Calculated properties

Within PBEsol+DMFT, NbCoNiAl in F-43m is found to have a largest long-lived d-shell local moment in the paramagnetic state of 0.440 μB and a largest equal-time local magnetic moment of any d shell of 1.716 μB. Within PBEsol+DMFT, a Sb-on-Ge substitution (Sb(Ge)) in GaMnGe in No. 129 (on 1 of 8 sublattice sites) is found to have a largest long-lived d-shell local moment in the paramagnetic state of 2.600 μB and a largest equal-time local magnetic moment of any d shell of 3.022 μB. Si substituting for Fe in L12 FePt3 in Pm-3m (1 in 8) was studied in PBEsol+DMFT (remark: not the ground state), where its largest long-lived d-shell local moment in the paramagnetic state equals 2.886 μB and its largest equal-time local magnetic moment of any d shell equals 3.029 μB. A Zr-on-Sc substitution (Zr(Sc)) in Rh2MnSc in No. 123 (on 1 of 8 sublattice sites) was studied in PBEsol+DMFT, where its largest long-lived d-shell local moment in the paramagnetic state equals 3.961 μB and its largest equal-time local magnetic moment of any d shell equals 4.064 μB. Within PBEsol+DMFT, an As-on-O substitution (As(O)) (site 1 of 3) in V2Mg3O8 in No. 64 (on 1 of 16 sublattice sites) is found to have a largest long-lived d-shell local moment in the paramagnetic state of 0.206 μB and a largest equal-time local magnetic moment of any d shell of 1.561 μB. Within PBEsol+DMFT, PdPtRhTi in No. 2 is found to have a largest long-lived d-shell local moment in the paramagnetic state of 0.118 μB, a largest equal-time local magnetic moment of any d shell of 1.569 μB and a quasiparticle mass renormalization of 1.128. Within PBEsol+DMFT, a neutral missing Y atom (V(Y)) in Cu2Co3Y in No. 191 (calculated in a cell of 36 atoms) is found to have a largest long-lived d-shell local moment in the paramagnetic state of 1.037 μB and a largest equal-time local magnetic moment of any d shell of 1.657 μB. LaMo2Si2C in P4/mmm was studied in PBEsol+DMFT, where its largest long-lived d-shell local moment in the paramagnetic state equals 0.136 μB, its largest equal-time local magnetic moment of any d shell equals 1.725 μB and its quasiparticle mass renormalization equals 1.099. CV2 in P-3m1 was studied in PBEsol+DMFT, where its largest long-lived d-shell local moment in the paramagnetic state equals 0.115 μB and its largest equal-time local magnetic moment of any d shell equals 1.779 μB. A freestanding sheet of 1T-NbTe2 (1 monolayer) was studied in PBEsol+DMFT, where its largest long-lived d-shell local moment in the paramagnetic state equals 0.261 μB, its largest equal-time local magnetic moment of any d shell equals 1.777 μB and its quasiparticle mass renormalization equals 1.179. N substituting for O (2-fold site) in MnSeO4 in Pnma (6.25% N) was studied in PBEsol+DMFT (remark: not the ground state), where its largest long-lived d-shell local moment in the paramagnetic state equals 4.855 μB and its largest equal-time local magnetic moment of any d shell equals 4.870 μB. MnVCo4Sn6 in Immm was studied in PBEsol+DMFT, where its largest long-lived d-shell local moment in the paramagnetic state equals 3.215 μB and its largest equal-time local magnetic moment of any d shell equals 3.414 μB. Mn2CoSn in F-43m was studied in PBEsol+DMFT, where its largest long-lived d-shell local moment in the paramagnetic state equals 3.095 μB and its largest equal-time local magnetic moment of any d shell equals 3.346 μB. Within PBEsol+DMFT, Cu substituting for Al (next to 1 C and 3 N) in Al8C3N4 in R-3m (1 in 24) is found to have a largest long-lived d-shell local moment in the paramagnetic state of 0.294 μB and a largest equal-time local magnetic moment of any d shell of 0.642 μB. Within PBEsol+DMFT, TaNbRu4Rh2 in Pmm2 is found to have a largest long-lived d-shell local moment in the paramagnetic state of 0.179 μB and a largest equal-time local magnetic moment of any d shell of 1.701 μB. Mn substituting for Ni in MgScNi4 in F-43m (1 in 16) was studied in PBEsol+DMFT, where its largest long-lived d-shell local moment in the paramagnetic state equals 3.114 μB and its largest equal-time local magnetic moment of any d shell equals 3.359 μB.